With transition-state theory on r2SCAN+rVV10, we obtain for the reaction O-H* + SiMe3Cl → O-SiMe3* + HCl (SiMe3Cl = chlorotrimethylsilane) on methylated a-SiO₂ (SiOCH model) with 2.8 Si-CH₃ and 1.4 OH per nm² (1.45 nm² cell, gas at 10 Pa) (remark: this method missed its lab check on sticking probabilities; one patch of a glass that a learned potential made; the slab may have a lower form) a log₁₀ of the net reaction rate per surface site (s⁻¹) at 150 °C, side reactions ignored of -10.3, a log₁₀ of the net reaction rate per surface site (s⁻¹) at 250 °C, side reactions ignored of -8.4, a log₁₀ of the net reaction rate per surface site (s⁻¹) at 350 °C, side reactions ignored of -7.1 and a log₁₀ of the net reaction rate per surface site (s⁻¹) at 450 °C, side reactions ignored of -6.2.